1. aminated m-HfO2(001) surface with bridging NH2 and bridging OH coverages of 3.8 and 3.8 nm⁻², respectively, surface Hf atom (bonded to 5 O and N, and to N of the adsorbate; 1.1 Å below the adsorbate-free surface's top heavy atom) beside intact adsorbed Hf(NMe2)4, adsorbed at a surface density of 0.95 × 10¹⁴ per cm²: HSE06 ΔSCF on r2SCAN+rVV10 geometries (remark: its lab check passed, but had no case like this; the surface is metastable, as it has a lower form; its calibration, in a metal, may not carry over; at best metastable, as a reacted form is lower; less sure, as electrons probably drifted into a level that the hole pulls down; less sure for a transition metal in a compound) E_B(Hf 4f7/2) (adsorbate-free surface E_vac = 0, calibrated to one experimental line) 20.74 eV